Computed values

Compound & Space group & Case & Theory & Remark & Result \\
\hline
tetragonal LiSr$_2$AuO$_4$ & P4/mmm & -1% biaxial strain in the (001) plane & HSEsol & - & calculated band gap 2.82 eV \\
trigonal VPt$_4$S$_6$Se$_4$ & P3m1 & - & rev-vdW-DF2 & - & energy of formation -0.49 eV per atom \\
LaNi & Cmcm & - & r2SCAN & - & density of states within about 0.2 eV of the Fermi level 0.829 states/eV per atom; mean Fermi velocity 3.998 10⁵ m/s \\
I2OZr & R3m, no. 160 & - & rev-vdW-DF2 & - & bulk modulus 45 GPa \\
TaCo6Ag5 & Cmmm & - & r2SCAN & doubtful & density of states within about 0.4 eV of the Fermi level 0.659 states/eV per atom \\
trigonal Mg$_2$ScAs$_2$ & P-3m1 & -2% biaxial strain in the (10-10) plane & SG4 & - & density of states within about 0.2 eV of the Fermi level 0.436 states/eV per atom \\
tetragonal CdZnGeSe$_4$ & I-4 & -3% biaxial strain in the (001) plane & HSE06 & - & lattice constant a 5.379 Å; lattice constant c 12.21 Å; density 5.326 g/cm³; mean distance to the nearest neighbour 2.417 Å; shortest distance from Ge to its first shell of neighbours 2.362 Å; longest distance from Ge to its first shell of neighbours 2.362 Å \\
monoclinic Hf$_3$S$_3$Se$_2$Te & Cm & - & r2SCAN+D3(BJ) & doubtful: the gap is so narrow that the bands may be inverted & hole mass (harmonic mean over directions) 0.448 m_e \\
tetragonal CoAg$_6$Al & P4/mmm & - & EAM (force field) & not the ground state & shear modulus (Hill average) 38.43 GPa; Young's modulus (Hill average) 103.4 GPa; elastic constant C11 142.6 GPa; elastic constant C12 96.79 GPa; elastic constant C13 96.68 GPa; elastic constant C33 139.1 GPa \\
orthorhombic Mn$_3$B$_4$ & Immm & -0.8% biaxial strain in the (100) plane & PBEsol & - & net moment 0.63 μB per atom \\
Ba4Zn6AlTlSn8 & I-42m & - & HSE06 & doubtful & density of states within about 0.4 eV of the Fermi level 0.211 states/eV per atom \\
rhombohedral Rb$_2$KCu$_3$Sb$_2$ & R-3m & - & r2SCAN & - & hole mass (harmonic mean over directions) 0.812 m_e \\